Calculated properties

| formula | symmetry | case | method | average carrier speed at the Fermi level [×10⁵ m/s] |
|---|---|---|---|---|
| CaCu9Cd2 | P4/mbm | r2SCAN structure | LAK | 7.28 |